First-principles data

formula; system; functional; remark; isotropic hyperfine coupling a_iso(¹H) [MHz]; principal value of A(¹H) with the smallest magnitude [MHz]; second-strongest principal hyperfine coupling to the hydrogen-1 nucleus [MHz]; largest-magnitude principal value of the ¹H hyperfine tensor [MHz]
low-density amorphous InGaZnO₄ (5.53 g/cm³); "H atom (neighbours Zn at 1.69 Å (which has 4 O), In at 2.43 Å (4 O); nearest O at 2.27 and 2.60 Å) with the most spin in its sphere at interstitial H (charge 0; as H on metal; nearest metals Zn at 1.7 Å, In at 2.4 Å, Zn at 2.7 Å, Zn at 3.0 Å and Zn at 3.8 Å)"; LAK on r²SCAN geometries; "a learned potential made the glass; the structure isn't a minimum in HSE06; this form is never the stable one in HSE06"; 818; 815; 818; 821